Calculated properties

crystal & space group & system & method & remark & result \\
\hline
cubic LiMgPtSb & F$\bar{4}$3m, cubic & (110) slab, 9.1 Å film & rMS-RPBEl & doubtful: it includes the strain energy of another functional's geometry & surface formation energy 0.53 J m⁻² \\
orthorhombic Si$_4$C$_3$Ge & Pmn2$_1$, orthorhombic & neutral vacancy on the germanium sublattice (V$_\text{Ge}$), 32-atom cell, from the pure elements & r2SCAN+SOC & doubtful: it includes the strain energy of another functional's geometry & formation energy E$_f$ 0.45 eV \\
hexagonal ZrTe (zirconium monotelluride) & P$\bar{6}$m2, hexagonal & tungsten atom occupying a zirconium lattice site (W$_\text{Zr}$), 1 in 18 & DFT (r2SCAN) & - & ΔE$_{sub}$ 4.57 eV \\
orthorhombic PbPdO$_2$ (lead palladium oxide) & Imma, orthorhombic & chromium atom occupying a palladium lattice site (Cr$_\text{Pd}$), 1 in 8 & hybrid DFT (HSE06) & - & DOS within ~0.4 eV of E$_F$ 0.003 states/eV per atom; net spin magnetization integrated over the cell 4 μ_B; largest local magnetic moment (spin contribution) 3.121 μ_B \\
orthorhombic RbC$_2$N$_2$I$_3$ & Pmmn, orthorhombic & neutral vacancy on the nitrogen sublattice (V$_\text{N}$), 32-atom cell, from the pure elements & LAK & doubtful: it includes the strain energy of another functional's geometry & formation energy E$_f$ 3.91 eV \\
orthorhombic NbWRuCo$_5$ & Pmm2, orthorhombic & neutral tungsten antisite on the niobium site (W$_\text{Nb}$), 32-atom cell, from the pure elements & PET-MAD-S 1.6 (machine-learned potential) & - & formation energy E$_f$ 0.55 eV \\
monoclinic SrPS$_3$ & P2$_1$/c, monoclinic & antimony atom occupying a sulfur lattice site (Sb$_\text{S}$) (site 1 of 3), 1 in 24 & hybrid DFT (HSE06) & - & calculated largest spacing between adjacent energy levels near the Fermi level 1.661 eV; calculated occupied-unoccupied gap 1.273 eV; net spin magnetization integrated over the cell 1 μ_B \\
tetragonal TiPd$_2$Zn & I4/mmm, tetragonal & zirconium atom occupying a titanium lattice site (Zr$_\text{Ti}$), 1 in 8 & optPBE-vdW & doubtful: it includes the strain energy of another functional's geometry & ΔE$_{sub}$ -0.18 eV \\
monoclinic H$_2$VO$_3$ & C2/c, monoclinic & tantalum atom occupying a vanadium lattice site (Ta$_\text{V}$), 25% Ta & r2SCAN+D3(BJ) & - & net spin magnetization integrated over the cell 4 μ_B; largest local magnetic moment (spin contribution) 1.153 μ_B \\
orthorhombic CsRb$_4$Br$_5$ & Immm, orthorhombic & (010) slab, 10.4 Å film & SCAN+rVV10 & - & IP 6.04 eV \\
rhombohedral InBiO$_2$ & R$\bar{3}$m, rhombohedral & (11$\bar{2}$0) slab, 8.4 Å film & DFT (r2SCAN) & - & WF 3.87 eV \\
rhombohedral Ca$_2$PtSi & R3m, rhombohedral & neutral vacancy on the silicon sublattice (V$_\text{Si}$), 28-atom cell, from the pure elements & PET-OMat-S (machine-learned potential) & - & formation energy E$_f$ 1.52 eV \\
tetragonal Sc$_4$ZrZn & P4/mmm, tetragonal & (110) slab, 9.1 Å film & r2SCAN+D3(BJ)-ATM & - & WF 3.15 eV \\
Pd5Au6 & C2/m & - & DFT (r2SCAN) & - & cell parameter a 8.113 Å; b-axis length 10.56 Å; c-axis length 4.732 Å \\
trigonal SnGe$_5$Se$_5$Te & P3m1, trigonal & - & DFT (r2SCAN) & - & cell parameter a 4.009 Å; c-axis length 21.73 Å \\
tetragonal Ti$_4$CoGe$_3$ & I4/mcm, tetragonal & (101) slab, 4.4 Å film & DFT (r2SCAN) & - & calculated bandgap 0.00 eV \\
monoclinic BaSr$_5$S$_3$I$_6$ & Cm, monoclinic & - & HSE06+D3 & - & atomic volume 38.6 A^3/atom \\
PtIn2 & Fm-3m & Ru substituting for In, 1 in 16 & TM & - & DOS within ~0.4 eV of E$_F$ 0.430 states/eV per atom \\
hexagonal Cr$_4$AuGaC$_2$ & P$\bar{6}$m2, hexagonal & - & hybrid DFT (HSE06) & - & DOS within ~0.2 eV of E$_F$ 0.572 states/eV per atom \\
tetragonal Ta$_2$Si (ditantalum silicide) & I4/mcm, tetragonal & lithium atom occupying a silicon lattice site (Li$_\text{Si}$), 1 in 8 & r2SCAN+SOC & - & DOS within ~0.4 eV of E$_F$ 0.529 states/eV per atom \\
tetragonal Ca$_2$Cu$_3$ZnGa$_4$ & P$\bar{4}$m2, tetragonal & neutral calcium antisite on the gallium site (Ca$_\text{Ga}$) (site 2 of 3), 30-atom cell & r2SCAN-L & - & DOS within ~0.4 eV of E$_F$ 0.420 states/eV per atom \\
hexagonal RbZnP & P6$_3$/mmc, hexagonal & (11$\bar{2}$0) slab, 10.1 Å film & optPBE-vdW & - & electron affinity χ 2.66 eV \\
monoclinic SnSi$_7$ & P2$_1$/m, monoclinic & aluminum atom occupying a tin lattice site (Al$_\text{Sn}$), 25% Al & hybrid DFT (HSE06) & - & DOS within ~0.4 eV of E$_F$ 0.042 states/eV per atom \\
monoclinic Nb$_4$Co$_3$RuAl$_2$ & C2, monoclinic & - & PET-OMat-S (machine-learned potential) & - & bulk modulus B$_0$ 185 GPa \\